At the rVV10 level, a niobium substitutional on tantalum (4-fold site) in Ta2W2S7Te (P1) (1/4 substitution) (remark: doubtful: it relaxed to a cell whose proportions differ from the given one's by over 8%) shows a DOS within ~0.4 eV of EF of 0.493 states/eV per atom.